Simulation summary

Within DFT (r2SCAN), Pd3Pt12Zn (#123) is found to have an elastic constant C11 of 306 GPa, an elastic constant C12 of 214 GPa, an elastic constant C13 of 215 GPa, an elastic constant C33 of 312 GPa, an elastic constant C44 of 82.4 GPa and an elastic constant C66 of 91.1 GPa.